With r²SCAN+rVV10, we obtain for the reaction O-H* + HfCl4 → O-HfCl3* + HCl at a full inhibitor layer of (dimethylamino)dimethyl(octyl)silane (bound by SiMe2(nOct)(NMe2) + H* → SiC10H23* + C2H7N; 2.8 per nm²), less one molecule per cell, on amorphous SiO2 with 4.1 OH/nm² (supercell area of 1.45 nm²) (remark: not checked against measurements; one patch of a glass that a learned potential made; the reference layer relaxed to a lower form; the slab has a lower form) a ΔE, separated reactants → adsorbed products of -0.23 eV.

With rev-vdW-DF2//r²SCAN+rVV10, we obtain for the reaction ZrCl4 → ZrCl3* + Cl* at a full inhibitor layer of aniline (bound by aniline → C6H6N* + ½ H2; 4.5 per nm²) on bare (100) face of TiN (supercell area of 1.78 nm²) (remark: not checked against measurements; other bonds change too; the inhibitors move aside, over an unknown barrier) a ΔE, separated reactants → adsorbed products of 0.30 eV.

With optB88-vdW//r²SCAN+rVV10, we obtain for the reaction O-H* + HfCpCl3 → O-Hf(C5H5)Cl2* + HCl (HfCpCl3 = trichloro(cyclopentadienyl)hafnium) at a full inhibitor layer of acetylacetone (enol) (bound by Hacac + OH* → C5H7O2* + H2O; 3.3 per nm²), less one molecule per cell, on amorphous HfO2 with 6.7 OH/nm² (supercell area of 1.19 nm²) (remark: not checked against measurements; one patch of a glass that a learned potential made; the inhibitors move aside, over an unknown barrier) a reaction energy between isolated reactants and isolated products of 0.19 eV.

Calculations on H2 adsorbed on a full inhibitor layer of butyl(dimethylamino)dimethylsilane (bound by SiMe2(nBu)(NMe2) → SiC8H20N* + ½ H2; 2.0 per nm²) on bare W(110) (1.48 nm² cell) with r²SCAN+rVV10 yield a supercell dipole moment change due to adsorption, positive when the positive end points to the vacuum of 0.01 e Å, a work function change upon adsorption of -0.02 eV, a ZPE correction to E_ads of 0.01 eV and an entropy change on adsorption (harmonic approximation, 250 °C, 1 bar) of -41 J/(mol K).

Calculations on the reaction NiCp2 → C10H9Ni* + H* (by C-H scission; NiCp2 = bis(cyclopentadienyl)nickel) at a full inhibitor layer of (dimethylamino)trimethylsilane (bound by SiMe3(NMe2) → SiC5H14N* + ½ H2; 1.9 per nm²), less one molecule per cell, on clean (0001) facet of Ru (1.57 nm² surface unit cell, gas-phase pressure of 10 Pa) with transition-state theory on r²SCAN+rVV10 (remark: not checked against measurements; a higher saddle may lie on the way; with estimated vibrations) yield an Arrhenius activation energy referenced to the adsorbed state at 250 °C of 1.24 eV, a lg(A/s⁻¹) for the forward reaction of the adsorbed reactant, T = 250 °C of 13.1, a log10 of the forward rate constant from the adsorbed state (s⁻¹) at 250 °C of 1.2, a decadic logarithm of the reverse reaction rate constant, k in s⁻¹, at 250 °C of -2.3 and a log10 of the reaction probability per surface collision at 250 °C of 0.0.

With transition-state theory on r²SCAN+rVV10, we obtain for dimethylbis(methylcyclopentadienyl)hafnium adsorbed on a full inhibitor layer of aniline (bound by aniline → C6H6N* + ½ H2; 5.4 per nm²) on clean (111) facet of Cu (1.48 nm² surface unit cell, gas-phase pressure of 10 Pa) (remark: not checked against measurements; with estimated vibrations) a lg θ_eq for molecular adsorption at 250 °C, with no reactions considered of -10.4.